Computed values

Within DFT (r2SCAN), ErCuSn in F4̄3m (at the lattice parameters of ErAuSn) is found to have a magnetic moment of 1.0 Bohr magnetons per atom.
Within DFT (LDA), CoNiCu in P3m1 (-1.5% (101̄0) biaxial strain) is found to have a magnetic moment of 0.6 Bohr magnetons per atom.
Within DFT-PBEsol, Co₅Pd₃ in C2/m (uniaxially strained by -4.5% along [010], zero transverse strain) is found to have a magnetic moment of 1.2 Bohr magnetons per atom.
Within DFT-PBE, TaTiCo₆Al₄ in Pmm2 (-1% (001) biaxial strain) is found to have a magnetic moment of 0.2 Bohr magnetons per atom.